Simulation summary

Task: estimate the PBEsol ΔSCF on r2SCAN geometries result for Sn on Ga's site next to a vacancy of O in InGaZnO4 (P2/m) (Ga and Zn ordered in rows, charge +1, on the O site with 2 Ga at 1.88 to 2.15 Å and 2 Zn at 1.97 Å, atom: Zn with 4 O at 1.96 to 2.23 Å, 2.0 Å from the defect) (remark: such values missed their lab check, which had only other elements).
Answer: core-level Zn 2p binding-energy shift (relative to the perfect crystal) 0.73 eV